DFT results

trinickel silicide [Pm$\bar{3}$m, No. 221], Ga substitutional on Si / optB86b-vdW on r²SCAN geometries (remark: not checked against measurements) / solution energy of Ga relative to bulk Ga and bulk Si 0.58 eV
clean α-Al$_2$O$_3$(0001) surface, Si atom (bonded to 2 H, and to O and Al of the surface) of intact adsorbed SiH2, coverage 0.73 per nm² / r²SCAN ΔSCF on r²SCAN+rVV10 geometries (remark: its lab check passed, but had no case like this; at best metastable, as a reacted form is lower) / BE(Si 2p3/2) relative to E$_{vac}$ of the surface prior to adsorption (single-line experimental calibration) 105.36 eV
NH2NH adsorbed on Mo(321) precovered with 1.8 acac per nm², 1.67 nm² cell, acac: acetylacetonate / rev-vdW-DF2 (remark: the layer has a lower arrangement that the search missed) / shortest adsorbate-to-substrate N–Mo bond distance 2.17 Å / r(N–H) within the adsorbate 1.03 Å / N-N bond length of the adsorbed species 1.47 Å
clean Ni(111), etch step HF(g) → F (on 3 Ni) + H (on 3 Ni) (HF breaking its H-F bond), 0.83 nm² cell / rev-vdW-DF2//r²SCAN+rVV10 (remark: not checked against measurements) / adsorption energy of the reactant in the initial state, negative when bound -0.12 eV / reaction energy relative to the separated reactants -0.64 eV
a-InGaZnO (In:Ga:Zn = 1:4:1), O atom (bonded to 3 Ga; 2.67 Å from the defect) at an O vacancy (charge 0; the missing O was bonded to 3 Ga; nearest metals Ga at 1.5 Å, Ga at 1.6 Å, Ga at 2.6 Å, Ga at 3.5 Å and Zn at 3.5 Å) / HSE06 on r²SCAN geometries (remark: such values missed their lab check; a learned potential made the glass) / oxygen-17 quadrupolar coupling C_Q 6.68 MHz
Σ57 (445)[1-10] symmetric tilt grain boundary in bcc W / LAK + Landauer transport (remark: the same calculation in r2SCAN missed its lab check) / AR 1.83 fΩ m² / mean reflection coefficient for electrons 57.4 % / Landauer conductance per unit area 0.3128 ×10¹⁵ S/m²
a-InGaZnO (In:Ga:Zn = 1:1:4), O atom (bonded to 1 In and 3 Zn; 3.53 Å from the defect) at an O vacancy holding one H (charge -1; as H on metal; the missing O was bonded to 1 In and 2 Zn; nearest metals Zn at 1.6 Å, Zn at 1.8 Å, In at 1.8 Å, In at 2.8 Å and Zn at 2.8 Å) / HSE06 on r²SCAN geometries (remark: such values missed their lab check; a learned potential made the glass; metals trap two of the electrons, and in HSE06 such forms are almost never as stable as charge +1; the sign means little, as η is near 1) / oxygen-17 quadrupolar coupling C_Q -2.38 MHz
Pca2₁ Hf$_{0.5}$Zr$_{0.5}$O$_2$ with 6.25% Lu on cation sites, compensated by vacancies on 1.56% of O sites, (001) film at +2% biaxial strain, one quasi-random Hf15Zr15Lu2O63 cell, uniform polarization reversal with oxygen crossing the cation planes, through Pbcm / PBEsol (remark: not checked against measurements) / energy barrier for polarization reversal 156.4 meV per formula unit / energy of the polarization-reversed state with respect to the starting state, for a fixed dopant arrangement 3.5 meV per formula unit / spontaneous polarization P$_s$ (half the switched charge along c) 68.4 μC/cm2
the gas-phase ion-pair formation e⁻ + Co(CF3)(CO)4 → Co(CF3)(CO)3⁻ + CO⁺ + e⁻ / r²SCAN-D4//ωB97X-D3(BJ) (remark: not checked against measurements; the double hybrid and the other functionals disagree) / thermochemical threshold at 0 K 12.95 eV
aminated monoclinic HfO2(001), with 3.8 bridging NH2 and 3.8 bridging OH per nm², surface N atom (bonded to 2 H and Hf, and to Hf of the adsorbate; donating an H bond to O; 0.6 Å above the adsorbate-free surface's top heavy atom) beside reacted Hf(NMe2)4 (turned into C8H25HfN4 (with H from the slab, on N and O)), coverage 0.95 per nm² / r²SCAN ΔSCF on r²SCAN+rVV10 geometries (remark: its lab check passed, but had no case like this; the surface is metastable, as it has a lower form; other products may be lower) / BE(N 1s) relative to E$_{vac}$ of the surface prior to adsorption (single-line experimental calibration) 402.10 eV
gaseous MgCp(SiMe3), name: (cyclopentadienyl)(trimethylsilyl)magnesium / ωB97M-V//ωB97X-D3(BJ) (remark: not checked against measurements) / first vertical ionization energy 8.01 eV / first adiabatic ionization energy 7.35 eV
titanium dioxide [P4$_2$/mnm, No. 136], rutile-type structure, in shear on (010) along [001], other stresses relaxed / r2SCAN / strain energy at 1.4% shear strain 0.8 meV per atom
cubic diamond (carbon), substitutional O dopant next to a substitutional Sn dopant, in its lowest form at each charge / HSE06 / ΔE$_f$ (q = 0) at a hydrostatic volume change ΔV/V$_0$ = -1.5% 788 meV / ΔE$_f$ (q = 0) at a hydrostatic volume change ΔV/V$_0$ = +1.5% -770 meV / ΔE$_f$ at -2% biaxial strain in the (001) plane, lowest-energy defect orientation, q = 0 1181 meV / ΔE$_f$ at +2% biaxial strain in the (001) plane, lowest-energy defect orientation, q = 0 -2114 meV / change in defect formation energy at -1% strain under uniaxial stress along [110] for charge state 0, most favorable orientation 182 meV / change in defect formation energy at +1% strain under uniaxial stress along [110] for charge state 0, most favorable orientation -628 meV
the gas-phase oxidative addition Ir(Me-amd)(CO) + CH4 → IrH(Me-amd)(CH3)(CO), Me-amd: N,N'-dimethylacetamidinate / transition-state theory with Eckart tunneling on PBE0-D3(BJ)//ωB97X-D3(BJ) (remark: the same calculation in ωB97M-V missed its lab check on rates; in ωB97M-V at 300 °C it's limited by collisions, so only an upper bound; overstated, as the saddle lies below the reactants; may be far slower at low pressure) / common logarithm of the high-pressure limiting rate coefficient in cm³ molecule⁻¹ s⁻¹ at 100 °C -9.2 / common logarithm of the high-pressure limiting rate coefficient in cm³ molecule⁻¹ s⁻¹ at 200 °C -9.2 / common logarithm of the high-pressure limiting rate coefficient in cm³ molecule⁻¹ s⁻¹ at 300 °C -9.2 / common logarithm of the high-pressure limiting rate coefficient in cm³ molecule⁻¹ s⁻¹ at 400 °C -9.1
amorphous In-Zn oxide (In:Zn = 1:3), O atom (bonded to 4 Zn; 2.81 Å from the defect) at an O vacancy with one H 2.5 Å away (charge -1; as H on metal; the missing O was bonded to 1 In and 3 Zn; the metals nearest to the vacant site are Zn at 1.5 Å, Zn at 1.7 Å, In at 2.1 Å, Zn at 2.1 Å and Zn at 3.1 Å) / r2SCAN (remark: not checked against measurements; a learned potential made the glass; it may ionize in a larger cell; metals trap two of the electrons, and in HSE06 such forms are almost never as stable as charge +1; without the cell's charged background, about 0.2 eV higher per unit of positive charge; with the core hole its sign may differ) / initial-state oxygen 1s core-electron binding energy minus its mean value in the film without defects -0.08 eV / initial-state contribution to the O 1s binding energy shift, referenced to the same atom with no defect present 0.01 eV
elementary step Rh(CH$_2$CHCH$_2$)(CO)$_2$(ads) → Rh(CO)$_2$(ads) + CH$_2$CHCH$_2$(ads) on MnP-structured RhSi(011) (cell axes b < a < c) terminated by Si, at Si precoverage of 12.6 nm⁻², 1.58 nm² cell / optB88-vdW//rev-vdW-DF2 (remark: the same calculation in rev-vdW-DF2 missed its lab check on clean surfaces' barriers; the search may have missed a lower arrangement of the layer) / apparent activation barrier, referenced to the gas-phase reactant -1.76 eV / transition-state energy relative to that on the clean surface, both referenced to the gas phase 0.91 eV
the reactant complex of the gas-phase silylation Cu(dmap)2 + SiH2Cl2 → Cu(SiHCl2)(dmap) + Hdmap, doublet; Hdmap: 1-dimethylamino-2-propanol, dmap: 1-dimethylamino-2-propoxide / r²SCAN-D4//ωB97X-D3(BJ) (remark: not checked against measurements) / enthalpy relative to the separated reactants at 298 K -50.0 kJ mol⁻¹
elementary step Ir(acac)3* → Ir(CH$_3$C(O)CC(CH$_3$)O)(acac)2* + H* on Ir(211) with 2.2 Si nm⁻² preadsorbed, 1.82 nm² cell, acac: acetylacetonate / harmonic transition-state theory on r²SCAN+rVV10//rev-vdW-DF2 (remark: the same calculation in rev-vdW-DF2 missed its lab check on clean surfaces' barriers; the barrier may be far too high, as the path may not begin at the reactant's lowest pose; may be too fast, as any rise to the separated fragments isn't counted) / log10 of the forward rate constant in s⁻¹ at 200 °C 5.4 / log10 of the forward rate constant in s⁻¹ at 300 °C 6.7 / log10 of the forward rate constant in s⁻¹ at 400 °C 7.7 / base-10 logarithm of the reactive sticking coefficient at 300 °C 0.0
monoclinic zirconia, Cr substitutional on Zr, charge -1, spin 3/2, about C1 symmetry, nucleus: O with 3 Zr at 2.08 to 2.14 Å, 2.79 Å from the atom with the most spin / PBEsol on HSE06 geometries / ¹⁷O Fermi contact term -3.44 MHz / anisotropic ¹⁷O hyperfine coupling constant b (A∥ = a + 2b) -1.02 MHz / ¹⁷O quadrupolar coupling constant C$_Q$ 1.71 MHz / local spin population from Voronoi analysis 0.018 electrons
luzonite Ga3AlAs4 [P-43m], Pd on Ga's site, an ordered alloy / r2SCAN (remark: this charge state isn't settled) / Bader charge of the Pd atom in charge state 0 -0.07 e / Bader charge of the Pd atom in charge state -1 -0.09 e
β-Ga$_2$O$_3$ (C2/m) with substitutional P_Ga at a concentration of 3.2×10²¹ cm⁻³ (8.33% of Ga sites), periodic array of neutral dopants, site beside 4 O, at the undoped r2SCAN lattice, site symmetry m, no spin-orbit coupling / HSE06 on r²SCAN geometries (remark: not checked against measurements; another form is close in energy, and other methods may prefer it) / calculated ε̄ − E$_V$ of the second-lowest in-gap impurity band 2.14 eV / calculated bottom of the second-lowest impurity band in the gap above the valence band edge 1.81 eV / calculated top of the next-to-lowest impurity band within the gap, referenced to the VBM 2.30 eV / occupation fraction of the 2nd-lowest gap-state impurity band 100 % / P projection of the second impurity band up from the bottom of the gap 33 % / localization on the atoms neighbouring P of the second-lowest in-gap impurity band 27 %
reaction Ti(CH3)(Cp)* → Ti(CH3)* + (Cp)* on Si/Ti-terminated Ti5Si3(0001) / RPBE//rev-vdW-DF2 (remark: this method puts whole depositions too far uphill; the program warned about an electronic state) / energy change of the surface reaction, each species adsorbed on its own 0.15 eV
CrF3(01-12) at its fivefold site, reaction Cr(acac)* + F* + Sn(acac)2(g) → Cr(acac)2* + SnF(acac)(g) at a top Cr atom (originally bonded to 5 F), 1.27 nm² cell / RPBE//r²SCAN+rVV10 (remark: not checked against measurements; a state may be metastable; crowded by its periodic images) / ligand-uptake reaction energy 0.48 eV
amorphous InGaZnO$_4$ with a surface OH density of 6.9 nm⁻², O atom (in Cl2HOTi; bonded to H and Ti, and to Ga of the surface) of the adsorbed product of the step O-TiCl3* + H2O → O-TiCl2(OH)* + HCl (earlier: TiCl4 binds at O-H and loses Cl as HCl), coverage 0.86 per nm² / r²SCAN+rVV10 (remark: one small patch, and a learned potential made the glass; the surface is metastable, as it has a lower form; the product may have lower forms) / length of the O–H bond 0.96 Å / length of the O–Ti bond 2.00 Å / O–Ga(surf) bond length 1.92 Å / height relative to the topmost heavy atom of the surface before adsorption 0.7 Å